Compound, Symmetry, System, Theory, Theoretical minimum direct band gap [eV]
ordered Ge0.5Si0.5O2, No. 65, "ε_biax = +2.4% in the (001) plane, all other strains zero", GW (G₀W₀@LDA), 4.830